DFT results

[LDA] Hf₀.₅Zr₀.₅O₂:Er (Pca2₁, 6.25% cation-site substitution, 1.56% of O sites vacant for charge balance), fully relaxed, one Hf₁₅Zr₁₅Er₂O₆₃ special quasirandom structure (SQS), single-domain, x_1 along the long axis and x_3 along P, with P referenced to fluorite (remark: not checked against measurements): piezoelectric constant e33 = -1.50 C/m², piezoelectric constant e31 = -0.89 C/m², piezoelectric constant e32 = -1.45 C/m², piezoelectric constant e15 = -0.10 C/m², piezoelectric constant e24 = 0.72 C/m²
[optB88-vdW//rev-vdW-DF2] splitting of surface-bound TiCl₄ into adsorbed TiCl₃ and one chlorine adatom on the silicon-terminated (111) face of C54-structure TiSi₂ precovered with 8.8 extra silicon atoms per square nanometer, 1.36 nm² surface supercell (remark: the same calculation in rev-vdW-DF2 missed its lab check on clean surfaces' barriers): activation barrier from the adsorbed reactant = 0.34 eV, energy of the transition state relative to the gas-phase reactant = -0.31 eV, energy of the transition state less that on the clean surface, both relative to the gas = 0.27 eV
[HSE06//r2SCAN+rVV10] AlN(0001), with NH2 on three in four of the top Al atoms and NH3 on the rest, after replacing 6.0 NH2 per nm² by Cl, 1.00 nm² cell (remark: a rebuilt layer, which a real surface needn't reach; the polar slab has an unscreened field): highest occupied level of the slab's upper half (relative to vacuum) = -7.53 eV
[transition-state theory on RPBE//r2SCAN+rVV10] α-cristobalite SiO2(101) with 4.9 F per nm², etch step (*O)SiF3 + H(g) → *OH + SiF3(g) (H• breaking the last Si-O back bond, from the O side; once the site has reacted with 2 HF), 1.63 nm² cell (remark: r2SCAN+rVV10 missed its lab check on barriers; a lower path may exist; semilocal DFT tends to lower or remove radicals' barriers): log10 of the rate of crossing the barrier in s⁻¹ (from the gas at 1 Torr, per free site, 25 °C) = -20.1, log10 of the rate of crossing the barrier in s⁻¹ (from the gas at 1 Torr, per free site, 250 °C) = -9.2, log10 of the rate of crossing the barrier in s⁻¹ (from the gas at 1 Torr, per free site, 600 °C) = -3.4
[RPBE on r2SCAN+rVV10 geometries] Pd adatom on a free-standing graphene monolayer with one missing C atom (remark: not checked against measurements; leaving the opening costs more): barrier to pass through the sheet from where it lands = 3.39 eV
[transition-state theory on HSE06-D3(BJ)//r2SCAN+rVV10] amorphous Al2O3 with 7.2 OH per nm², reaction MoF6 → MoF5* + F* at a full inhibitor layer of acetic acid (bound by AcOH + OH* → C2H3O2* + H2O; 5.4 per nm²), less one molecule per cell,, 1.11 nm² cell, gas at 10 Pa (remark: not checked against measurements; one patch of a glass that a learned potential made; other bonds change too; the product can fall back, so it assumes a further step that takes 1 s; the reference layer relaxed to a lower form; the slab has a lower form; with estimated vibrations): log10 of the net rate per site in s⁻¹, ignoring competing reactions (250 °C) = -22.1, log10 of the net rate per site in s⁻¹, ignoring competing reactions (400 °C) = -20.0, log10 of the net rate per site in s⁻¹, ignoring competing reactions (550 °C) = -18.6
[PBE0-D3(BJ)] gas-phase reaction Rh(allyl)(CO)2 + NH3 → Rh(NH2)(CO)2 + propene: magnitude of the transition state's imaginary frequency = 784 cm-1, N-H distance in the transition state (breaking bond) = 1.477 Å, Rh-C distance in the transition state (breaking bond) = 3.474 Å, C-H distance in the transition state (forming bond) = 1.251 Å, Rh-N distance in the transition state (forming bond) = 2.055 Å
[rev-vdW-DF2] the reaction SiH* → H* + Si* on Rh(211) (remark: not checked against measurements): reaction energy (each species adsorbed separately) = -0.36 eV
[HSE06 on r2SCAN geometries] non-crystalline InGaZnO₄, O atom (bonded to 2 In and 2 Zn; 2.59 Å from the defect) at an O vacancy holding two H (charge 0; as two H on metals; the missing O was bonded to 3 In and 1 Zn; nearest metals In at 1.8 Å, Zn at 2.0 Å, In at 2.2 Å, In at 2.6 Å and Ga at 3.5 Å) (remark: such values missed their lab check; a learned potential made the glass; includes a lasting rearrangement of the glass): quadrupole coupling C_Q of ¹⁷O = 1.87 MHz
[ωB97M-V//ωB97X-D3(BJ)] gas-phase dissociation SiMe3(NH2)⁺ → SiMe2(NH2) + CH3⁺ (remark: not checked against measurements): dissociation energy at 0 K = 4.93 eV
[PBEsol on r2SCAN geometries] gallium(III) antimonide [No. 216], Sn_Sb at the (111) intrinsic stacking fault, q = -1 (remark: not checked against measurements): segregation energy (on the site nearest the fault plane, negative if bound, from the side of the polar fault on which the guest's energy is lower) = 0.035 eV, segregation energy (on the lowest site near the fault, negative if bound, from the side of the polar fault on which the guest's energy is lower) = 0.011 eV
[r2SCAN-D4//ωB97X-D3(BJ)] gas-phase reaction Hf(CH3)2Cp2 + B(OH)(OSiH3)2 → Hf(OB(OSiH3)2)(CH3)Cp2 + CH4, second reactant: a molecular model of boron's hydroxyl; surface modeled: silica (remark: not checked against measurements): reaction enthalpy at 298 K = -185.2 kJ/mol
[ωB97M-V//ωB97X-D3(BJ)] gaseous Ir(MeCp)(CO)⁻, anion of: carbonyl(methylcyclopentadienyl)iridium: ground-state spin multiplicity = 2
[LDA] perovskite-type CaZrO₃, single-domain (111) film, 0% epitaxial strain, P21/c phase, pseudocubic setting a ≤ b ≤ c, T = 0 K, fixed strain (remark: not checked against measurements): lowest principal static permittivity = 28.6, middle principal static permittivity = 30.3, highest principal static permittivity = 55.7
[r²SCAN] W at the Σ3 (112)[1-10] coherent twin boundary in bcc Mo, solute concentration per unit boundary area: 1.37 nm⁻² (remark: this method missed its lab check; the solute's site lies off the boundary plane): segregation energy from its most stable site in bulk Mo (negative if bound) (most stable site) = 0.01 eV
[LDA] wurtzite GaN with Mg on 25% of the cation sites and Nb on 12.5% of the cation sites, stress-free, one quasi-random Ga30Mg12Nb6N48 cell (remark: not checked against measurements): static permittivity perpendicular to c (at fixed strain) = 11.17, static permittivity along c (at fixed strain) = 13.31
[scalar-relativistic r2SCAN] isolated neutral Cu–Xe atom pair, lowest electronic state found, head-on collision, vs. center-of-mass energy (remark: not checked against measurements): distance of closest approach (at 1 eV) = 2.094 Å, distance of closest approach (at 3 eV) = 1.889 Å, distance of closest approach (at 10 eV) = 1.634 Å, distance of closest approach (at 30 eV) = 1.381 Å, distance of closest approach (at 100 eV) = 1.106 Å, distance of closest approach (at 300 eV) = 0.877 Å
[PBE0-D3(BJ)/SMD//B3LYP-D4] the aqueous cleavage of the Si-N bond of Si(NH2)3-NHCH3 (a cluster model of SiCN) by water, 3 further explicit waters, in pure water, associative path (remark: this method missed its lab check; ωB97M-V's Si-N barriers are far below those from measured etch rates): Gibbs energy barrier at 25 °C (largest rise from the reactants or any minimum reached first) = 60.7 kJ/mol, log10 of the Eyring rate per bond in s⁻¹ (25 °C, in pure water) = 2.2
[HSE06 on r2SCAN geometries] amorphous In-Ga oxide (In:Ga = 1:1), O atom (bonded to 1 In and 2 Ga; 3.88 Å from the defect) at interstitial H (charge -1; as H on metal; nearest metals Ga at 1.7 Å, In at 2.0 Å, Ga at 2.7 Å, In at 3.3 Å and In at 3.3 Å) (remark: such values missed their lab check; a learned potential made the glass; usually not the lowest form at this charge): quadrupole coupling C_Q of ¹⁷O = 6.10 MHz
[r2SCAN+rVV10] wurtzite Al₀.₈₃Sc₀.₁₇N doped with 8.33% Ga on the cation sites, stress-free, Al₃₆Sc₈Ga₄N₄₈ SQS supercell, one configuration, monodomain: clamped-ion piezoelectric constant e33 = -0.54 C/m², internal-strain part of the piezoelectric constant e33 = 2.41 C/m², clamped-ion elastic constant C33 = 415 GPa
[r²SCAN] amorphous In-Ga-Zn-O (In:Ga:Zn = 2:1:3), In atom (bonded to 5 O; 2.47 Å from the defect) at an O vacancy holding two H (charge +2; as one H on metal and a hydroxyl; the missing O was bonded to 1 In and 3 Zn; nearest metals Zn at 1.7 Å, Zn at 2.2 Å, Zn at 2.2 Å, In at 2.5 Å and Zn at 3.0 Å) (remark: such values missed their lab check, which had only other elements; a learned potential made the glass): quadrupole coupling C_Q of ¹¹⁵In = 389 MHz, field-gradient asymmetry η = 0.14
[rev-vdW-DF2] SiH3SiHSiH3 adsorbed on Si-terminated NiSi2(111): net Bader charge on the adsorbate = 0.05 e, work function change on adsorption (one adsorbate per 1.15 nm²) = -0.09 eV, highest harmonic wavenumber of the adsorbate = 2148 cm-1
[ωB97X-D3(BJ)] the gas-phase insertion Nb(CH3)3Cl2 + SiH2 → Nb(SiH2CH3)(CH3)2Cl2: Hirshfeld charge on the Nb in the product = 0.65 e, Hirshfeld charge on the Si in the product = 0.17 e
[LDA on r2SCAN+rVV10 geometries] wurtzite Al₀.₆₇Sc₀.₃₃N(0001) film sandwiched between two Al(111) electrodes under short-circuit boundary conditions, 8 cation planes thick, ordered alloy with zigzag chains of the rarer cation, fcc Al strained to fit the film, abrupt single-domain model, with 1/3 N added for each outermost cation at its top interface, polarized toward the top interface (remark: not checked against measurements; an electrode reconstructed; an electrode reconstructed in the reference capacitor; includes any change in the interface's reconstruction): energy change from the stoichiometric interface (relative to N2 at 0 K, uncorrected) = -2.75 eV per N added
[transition-state theory on rev-vdW-DF2//r2SCAN+rVV10] a-Ta₂O₅ with an OH site density of 4.7 sites/nm², reaction [C2H5O]* + Hf(NMe2)4 → NMe2* + [C2H5O]Hf(NMe2)3 (Hf(NMe2)4 = tetrakis(dimethylamido)hafnium) at a full inhibitor layer of ethanol (bound by EtOH + OH* → C2H5O* + H2O; 4.7 per nm²), 1.27 nm² periodic slab, gas held at 10 Pa (remark: not checked against measurements; from a constrained structure, not a true saddle; in the adsorbed product the ligand only bridges to the surface; one patch of a glass that a learned potential made; the products lie above the transition state; the slab has a lower form; with estimated vibrations): log10 of the net rate per site in s⁻¹, ignoring competing reactions (150 °C) = -8.6, log10 of the net rate per site in s⁻¹, ignoring competing reactions (250 °C) = -8.3, log10 of the net rate per site in s⁻¹, ignoring competing reactions (350 °C) = -8.0
[r2SCAN+rVV10] clean (0001) facet of Ru, reaction Ru(EtCp)2 → C14H17Ru* + H* (by C-H scission; Ru(EtCp)2 = bis(ethylcyclopentadienyl)ruthenium) at a full inhibitor layer of trimethoxy(propyl)silane (bound by Si(nPr)(OMe)3 → SiC6H15O3* + ½ H2; 1.9 per nm²), 1.57 nm² surface unit cell (remark: not checked against measurements; an unconfirmed saddle): transition-state energy (relative to the separated reactants) = 1.05 eV, activation barrier (from the adsorbed state) = 1.90 eV, shift of the transition-state energy by the inhibitor (inhibited less uninhibited surface, each at its best site) = 3.34 eV
[rev-vdW-DF2] the reaction Ti(NH2)Br* → TiBr* + NH2* on N/Ti-terminated TiN(100) (remark: this method missed its lab check): activation barrier from the adsorbed reactant = 1.95 eV
[r2SCAN with spin–orbit coupling + Boltzmann transport with a constant mean free path] MoSi2-type Ti₂Pd, r2SCAN-relaxed structure (remark: the same calculation in r2SCAN missed its lab check): apparent carrier density from the size of the mean Hall coefficient at 295 K = 19.2 ×10²² cm⁻³, Hall mobility at 295 K per nm of mean free path = 0.291 cm²/(V s)
[RPBE] (11-21) twin grain boundary in WC-structure TaN (remark: not checked against measurements): work of separation = 3.86 J/m²
[ωB97M-V/SMD//B3LYP-D4] second intermediate in the aqueous cleavage of the Si-O bond of Si(OH)2(O⁻)-OSiH3 (a cluster model of SiO2 in an alkali) by water (helped by H3PO4), 3 further explicit waters, etchant at 1 mol/L, associative path; at this point: adduct: Si-O Wiberg bond order (bond to the leaving group) = 0.49, intrinsic atomic orbital charge on the central Si = 1.86 e, intrinsic atomic orbital charge on the leaving O = -0.99 e
[PBEsol] zinc-blende gallium monophosphide [No. 216], chlorine replacing phosphorus, q = +2: distance from Cl to Ga (the 4 nearest Ga) = 2.65 Å, stretching force constant between Cl and Ga (the 4 nearest Ga) = -0.1 eV/Å²
[r²SCAN] 6.7 Cl atoms per nm² between two CsCl-type RuSi(110) crystals, bottom-to-top order, close-packed directions parallel (remark: an idealized interface): net Bader charge per area of the Cl = -3.9 e/nm²